First-principles data

We ran r2SCAN on LaRh6P4 (P-6m2) and found that its calculated band gap is 0.00 eV.

We ran r2SCAN on LaPdSn4 (Cmcm) and found that its calculated band gap is 0.00 eV.

We ran HSE06 on YMo2Fe5Co5 (P-1) and found that its calculated band gap is 0.00 eV.

We ran HSE06 on Sr2CeHfAs4 (P2/m) and found that its calculated band gap is 0.39 eV.